When a dangling-bond center As2O≡In• near the interface between Al2O3 and an In-terminated InAs(001) substrate (0.5 Å into the InAs from interface 2, the lower cation-terminated (001) face of InAs against Al2O3) is calculated with hybrid DFT (HSE06) (remark: one site in one model; one charge is only metastable; a nearby site is lower; a lower state of another sort isn't counted; this method failed its lab check on Si and SiC), the (+1/0) charge transition level above the VBM of InAs is 1.07 eV.
When the reaction H2* → 2 H* on Si-terminated NiSi2(111) precovered with 13.0 Si per nm² (1.15 nm² cell) is calculated with rev-vdW-DF2 (remark: this method missed its lab check on clean surfaces' barriers; the surface itself rearranges), the barrier height from the adsorbed reactant to the transition state is 0.59 eV, the Ea of the reverse step, with the products adsorbed apart as the reference is 1.14 eV and the transition-state energy referenced to the vapour-phase reactant is 0.51 eV.
We ran PBEsol ΔSCF on r2SCAN geometries on a tantalum–vacancy defect pair (Ta_Zr–V_O) in baddeleyite (ZrO2) (charge +1, on the O site with 4 Zr at 2.15 to 2.27 Å, atom: O with 1 Ta at 1.94 Å and 2 Zr at 2.15 to 2.18 Å, 1.9 Å from the defect) (remark: such values missed their lab check) and found that its O 1s XPS chemical shift vs. the equivalent site in the defect-free crystal is 0.58 eV and its O 1s XPS chemical shift vs. the mean of all oxygen sites in the defect-free crystal is 0.36 eV.
When the band of the Hf-N stretch of N bonded to two C and Hf (mixed with the rock of CH3 bonded to C; one mode per cell) at the reacting site before the step O-Hf(NEtMe)(OH)2* + H2O → O-Hf(OH)3* + HNEtMe (earlier: Hf(NEtMe)4 binds at O-H and loses NEtMe as HNEtMe, then H2O replaces the grafted group's NEtMe with OH, releasing HNEtMe (twice)) on α-cristobalite SiO2(101) slab bearing 4.9 single silanols (≡Si-OH) per square nanometer of surface (1.6 nm² cell) is calculated with rev-vdW-DF2, the average bond length for the stretching mode is 2.016 Å.
When a substitutional nickel impurity at the boron site (Ni_B) in cubic BN (charge 0, spin 3/2, about Td symmetry, nucleus: Ni with 4 N at 1.79 Å, part of the defect and with the most spin) is calculated with r2SCAN on HSE06 geometries, the spin density integrated over the atom's Voronoi cell is 1.707 electrons.
When Zn on Si's site next to interstitial Co in diamond cubic Si in Fd-3m (charge 0, spin 1/2, about Cs symmetry, nucleus: Si with 3 Si at 2.33 to 2.35 Å, 1 Co at 2.59 Å and 1 Zn at 2.60 Å, 2.59 Å from the atom with the most spin) is calculated with DD-PBE0 on HSE06 geometries (remark: the ground state is unsure; may be spin-contaminated), the spin density integrated over the atom's Voronoi cell is -0.155 electrons.
We ran hybrid DFT (HSE06) on a substitutional iodine impurity at the arsenic site (I_As) in cubic ordered In0.75Al0.25As in P-43m (an ordered alloy) and found that its maximum stable charge state, q_max is 2 e and its lowest stable defect charge state is 0.00 e.
We ran binary-encounter-Bethe (BEB) theory on G0W0 levels//ωB97X-D3(BJ) on gaseous MoCp2(NH2) (name: amidobis(cyclopentadienyl)molybdenum) (remark: not checked against measurements) and found that its total electron ionization cross section at 50 eV is 34.8 Å², its total electron ionization cross section at 70 eV is 35.9 Å², its total electron ionization cross section at 100 eV is 34.4 Å², its total electron ionization cross section at 200 eV is 26.8 Å², its total electron ionization cross section at 500 eV is 15.6 Å² and its total electron ionization cross section at 1000 eV is 9.39 Å².